Calculated properties

formula, symmetry, case, functional, remark, result
freestanding ZnO thin film with (10-10) orientation and 6 cation layers derived from the wurtzite structure (P63mc), -, "2×1 cell, with 1 × (3 O replaced by 2 N) on each face per 34 Å² cell", LDA on r2SCAN+rVV10 geometries, not checked against measurements, "E_surf (mean of both faces, relative to the crystal and free NH3 and H2O at 0 K) 3.06 J/m^2; energy relative to the bulk wurtzite (P63mc) phase and free NH3 and H2O at 0 K 535.1 meV per cation; net energy cost per swap of 3 O in the bare film for 2 N, supplied by NH3 with loss of H2O (negative if downhill) 4.043 eV; absolute difference in E_vac between the top and bottom surfaces 0.01 eV"
TiN, Fm-3m, "(201) surface, unreconstructed, vicinal to (100)", PBEsol, not checked against measurements, E_surf 2.31 J/m^2
"slab model of the monoclinic Hf0.5Zr0.5O2 (001) surface (P21/c, free-standing, 6 cation layers)", -, "Hf and Zr in alternate planes, 2×1 cell, bare", LDA on r2SCAN+rVV10 geometries, not checked against measurements, E_surf (mean of both faces) 1.89 J/m^2; energy measured from that of the bulk P21/c monoclinic structure 523.8 meV per cation; total energy of the corresponding bulk phase relative to the bulk m-phase (P21/c) 0.3 meV per cation; absolute difference in E_vac between the top and bottom surfaces 0.43 eV
a free-standing (010) film of 6 cation layers cut from monoclinic (P21/c) ZrO2, -, with 1 × (O replaced by 2 Cl) on each face per 27 Å² cell, one-shot HSE06 on r2SCAN+rVV10 orbitals and geometries, not checked against measurements, "E_surf (mean of both faces, relative to the crystal and free HCl and H2O at 0 K) 0.99 J/m^2; energy with respect to the bulk monoclinic (P21/c) phase and isolated HCl and H2O molecules at 0 K 276.5 meV per cation; surface reaction energy for HCl on the bare film, per O swapped for 2 Cl with H2O eliminated (negative if downhill) -0.507 eV; change in ionization potential relative to the bare film (from the bulk VBM, averaged over both surfaces) 0.50 eV"